According to optB88-vdW//rev-vdW-DF2, Ru(dmpd)2 adsorbed on Ru(0001) precovered with 7.5 NH per nm² (1.59 nm² cell, dmpd: 2,4-dimethylpentadienyl) (remark: the same calculation in rev-vdW-DF2 missed its lab check on clean surfaces) has an adsorption energy, with more negative values meaning stronger binding of -0.46 eV. According to r2SCAN+rVV10, tetrakis(dimethylamido)hafnium adsorbed on (111)-oriented TiN terminated by a full monolayer of NH instead of the next plane of nitrogen (cell footprint 0.93 nm²) has a change in the surface-normal dipole moment per cell on adsorption, positive if its positive end is on the vacuum side of -0.02 e Å, an adsorbate-induced work function shift of 0.04 eV, a ΔE_ZPE of adsorption of 0.04 eV and an adsorption entropy ΔS_ads at 250 °C and 1 bar, harmonic approximation of -226 J/(mol K). At the ωB97M-V/SMD//B3LYP-D4 level, the Si–N bond-breaking reaction between HF and Si(NH₂)₂F-NH₂ (silicon nitride in the cluster approximation) under aqueous conditions (3 extra explicit H2O, [etchant] = 1 M, associative pathway) (remark: this method missed its lab check; ωB97M-V's Si-N barriers are far below those from measured etch rates) shows a contribution of the gas-phase electronic energy to Δ‡G at T = 25 °C of 12.5 kJ mol⁻¹, a continuum solvation contribution to ΔG‡ at 25 °C of 33.9 kJ mol⁻¹, a zero-point energy contribution to the Gibbs free energy of activation at 25 °C of -15.1 kJ mol⁻¹, a thermal contribution to the activation enthalpy (excluding zero-point energy) at 25 °C of 5.7 kJ mol⁻¹ and a −TΔS‡ at 25 °C of -13.3 kJ mol⁻¹. At the PBEsol on rescaled r2SCAN geometries level, a free-standing 0.55 nm diameter [10-10] nanowire of Os (P63/mmc) (8 atoms per repeat, 300 K, current along the wire) (remark: not checked against measurements; functionals differ widely on its moments; its moments gain little, and may vanish with more k-points) shows a ballistic Landauer conductance at μ − EF = -0.2 eV of 2.69 G₀, a ballistic Landauer conductance at μ − EF = -0.1 eV of 3.77 G₀, a ballistic Landauer conductance at μ − EF = +0.1 eV of 4.83 G₀ and a ballistic Landauer conductance at μ − EF = +0.2 eV of 4.85 G₀.